First-principles data

r²SCAN gives chromium tetraphosphide (space group C2/c) a magnetic moment of 0.00 μ_B/atom. HSE gives Rb2WS4 (space group Pnma) a calculated direct band gap of 2.76 eV. DD-r2SCANH with spin-orbit coupling gives Sr2ZnMoO6 (space group I4/m) an offset of the lowest direct gap above the band gap computed with DD-r²SCANH of 0.19 eV. r²SCAN gives the (10-10) surface of Sr3ZnSb2O9 (space group P-3m1) a surface energy of 1.00 J m⁻².